Calculated properties

PET-MAD-S 1.6 (machine-learned potential) predicts that the neutral Pt vacancy (V_{Pt}) in AgPt2Sc in I4/mmm (32-atom cell, μ_i = μ_i(pure element)) has a ΔE_f of 2.0 eV.